Calculated properties

According to DFT (PBEsol), a neutral Si_Ni center (site 3 of 4) in Ni9 Si2 Ta1 [P4/mmm] (relative to the pure elements, supercell of 48 atoms) has an energy of formation of 0.54 eV.